Bi₂Ge₂O₇ (space group C2/m)
functional: MACE-MPA-0 (machine-learned potential)
remark: without LO-TO splitting
highest zone-center phonon: 833 cm⁻¹

LaAg8Cu4 (space group C2/m), Pt substituting for Ag (14-fold site), 1 in 16
functional: vdW-DF-C09
density of states within about 0.4 eV of the Fermi level: 0.343 states/eV per atom

Ba₂PdAu₆Si (space group R-3m)
functional: PBEsol
density of states within about 0.2 eV of the Fermi level: 0.417 states/eV per atom
shear modulus (Hill average): 21.37 GPa
Young's modulus (Hill average): 59.11 GPa
elastic constant C11: 120.4 GPa
elastic constant C12: 66.32 GPa
elastic constant C13: 70.48 GPa

LaScNiS₃(010) surface (space group P2₁/m), 7.5 Å film
functional: PET-OMat-S (machine-learned potential)
surface energy: 0.83 J/m²

Mg₉Zr₃Zn₂Cu₂₂ (space group P31m), far pair
functional: HSE06
remark: doubtful: it includes the strain energy of another functional's geometry
interaction energy of the pair (negative for attraction): -0.019 eV

CrB-type LaGa
functional: MS-PBEl
density of states within about 0.2 eV of the Fermi level: 0.928 states/eV per atom
mean Fermi velocity: 2.295 10⁵ m/s

MgPd₂As, slab model of the (001) surface, about 8 Å thick (on the ordered crystal's own axes)
functional: HSE06
calculated band gap: 0.00 eV

LaRhGa₃(100) surface (space group I4mm), 4.3 Å film
functional: PBEsol
work function: 3.99 eV

Pt₄Cu (space group I4/m)
functional: MACE-MPA-0 (machine-learned potential)
remark: without LO-TO splitting
highest zone-center phonon: 171 cm⁻¹

CaMgLa₄S₆ (space group P2/m)
functional: HSE06
density of states within about 0.4 eV of the Fermi level: 0.263 states/eV per atom

LiTiSi2O6 (space group C2/c), (001) surface, 7.4 Å film
functional: PBEsol+DMFT
calculated band gap: 0.00 eV

HfV₂P (space group Cmcm)
functional: vdW-DF3-opt2
density of states within about 0.2 eV of the Fermi level: 0.498 states/eV per atom

Sc₃P₂Bi (space group P6₃/mmc)
functional: PBEsol
density of states within about 0.4 eV of the Fermi level: 0.407 states/eV per atom

Cu₁₁In₉ (space group P2/m), zinc atom occupying an indium lattice site (site 1 of 5), 1 in 18
functional: r2SCAN
density of states within about 0.4 eV of the Fermi level: 0.245 states/eV per atom

SnHgMg2S3Te (space group Imm2)
functional: r2SCAN
volume: 23.6 Å³ per atom

CaOCl, 2D sheet
functional: r2SCAN
electron affinity: 4.18 eV

MgCd₆Se₃Te₄ (space group R3m), neutral vacancy on the tellurium sublattice (site 3 of 4), 42-atom cell, from the pure elements
functional: LDA
remark: doubtful: it includes the strain energy of another functional's geometry
formation energy: 2.89 eV

AuZn5 (space group P21/m), (001) surface, 11.3 Å film
functional: optB88-vdW
remark: doubtful
density of states within about 0.2 eV of the Fermi level: 0.255 states/eV per atom

BaPd₆Si₄ (space group P-6m2)
functional: r2SCAN+D3(BJ)+SOC
density of states within about 0.4 eV of the Fermi level: 0.388 states/eV per atom

MgHg₂S₃ (space group Cm)
functional: r2SCAN+rVV10+SOC
formation energy: -0.74 eV per atom

Hf₂Zr₄S₃ (space group P-1)
functional: HSE06
volume: 19.8 Å³ per atom

Mg₂Cd₂Se₃Te (space group C2), copper atom occupying a cadmium lattice site, 1 in 8
functional: r2SCAN
lattice constant a: 13.54 Å
lattice constant b: 6.139 Å
lattice constant c: 6.143 Å
mean distance from the doped site to its 4 nearest neighbours: 2.491 Å
change in volume per atom: -1.891 %

InAg₆Al (space group P4/mmm)
functional: MS-PBEl
reflectance at 589 nm: 77.48 %
extinction coefficient at 589 nm: 3.955
refractive index at 193 nm: 1.088
extinction coefficient at 193 nm: 1.530

CdZn₄S₄Se(100) surface (space group I-4m2), 5.8 Å film
functional: r2SCAN
ionization energy: 5.96 eV